At the rev-vdW-DF2 level, a vacancy of Se in free-standing monolayer WSe2 (2H) under 2% biaxial tension shows a thermodynamically stable charge state with the Fermi level at mid-gap of 0.00 e. According to HSE, In adatom on free-standing monolayer 2H-MoTe$_2$ (remark: a charge is only barely stable) has a thermodynamically stable charge state with the Fermi level at mid-gap of 1 e, a maximum stable charge state of 1 e and a lowest thermodynamically stable charge state of -1 e. At the dielectric-dependent range-separated hybrid r2SCAN level, S adatom on free-standing monolayer 2H-MoSe$_2$ shows a thermodynamically stable charge state with the Fermi level at mid-gap of 0.00 e and a sole stable charge state of 0.00 e. According to HSE, I adatom on free-standing monolayer 2H-MoS$_2$ has a thermodynamically stable charge state with the Fermi level at mid-gap of 0.00 e, a maximum stable charge state of 1 e and a lowest thermodynamically stable charge state of -1 e. According to dielectric-dependent range-separated hybrid r2SCAN, an interstitial atom of In sitting inside the free-standing InSe monolayer has a thermodynamically stable charge state with the Fermi level at mid-gap of 1 e, a maximum stable charge state of 1 e and a lowest thermodynamically stable charge state of -1 e. At the HSE level, a single W interstitial in the interior of a freestanding, 4% biaxially tensile-strained 2H-WS$_2$ monolayer (remark: a charge is only barely stable) shows a thermodynamically stable charge state with the Fermi level at mid-gap of 0.00 e, a maximum stable charge state of 1 e and a lowest thermodynamically stable charge state of 0.00 e.